rock-salt LaP [Fm-3m] by PBE+D3(BJ) (remark: doubtful) => density of states within about 0.2 eV of the Fermi level 0.112 states/eV per atom
rock-salt LaTe [Fm-3m] by r²SCAN => density of states within about 0.2 eV of the Fermi level 0.676 states/eV per atom, mean Fermi velocity 6.690 10⁵ m/s
SnSi3C2Ge2 [Pm], sheared by +4.5% between the [001] and [010] axes by GFN1-xTB (tight binding) => density of states within about 0.2 eV of the Fermi level 0.258 states/eV per atom, energy relative to the unstrained cell 9.720 meV/atom, shear stress 2.018 GPa
PbHfNP, nanosheet, biaxial in-plane strain ε = +3% by PBE => density of states within about 0.2 eV of the Fermi level 0.158 states/eV per atom, energy relative to the unstrained cell 24.44 meV/atom, mean in-plane stress, positive in tension 4.474 N/m
Ba2NbSnO6 [P4/mmm], -0.8% biaxial strain in the (110) plane by revTPSS (remark: doubtful) => density of states within about 0.2 eV of the Fermi level 0.165 states/eV per atom
Zr5C2N3 [C2/m], with the lattice vectors of Ti5C2N3 by r²SCAN => density of states within about 0.2 eV of the Fermi level 0.212 states/eV per atom
PdAu [Pm-3m] by PBE => density of states within about 0.2 eV of the Fermi level 0.637 states/eV per atom, mean Fermi velocity 4.744 10⁵ m/s
TaGe [F-43m] by LDA => density of states within about 0.2 eV of the Fermi level 0.883 states/eV per atom, mean Fermi velocity 3.624 10⁵ m/s
TiNb2Si6 [C222] by r²SCAN => density of states within about 0.2 eV of the Fermi level 0.237 states/eV per atom
B2 NiTi [Pm-3m] by PBEsol => density of states within about 0.2 eV of the Fermi level 1.367 states/eV per atom, mean Fermi velocity 3.460 10⁵ m/s
ordered W0.75Mo0.25N [Pmm2] by WC => density of states within about 0.2 eV of the Fermi level 0.515 states/eV per atom
Pt2PdNiSi4 [Pm], under biaxial strain of -1.5% in the (010) plane by LDA => density of states within about 0.2 eV of the Fermi level 0.249 states/eV per atom, energy relative to the unstrained cell 5.052 meV/atom, mean in-plane stress, positive in tension -4.069 GPa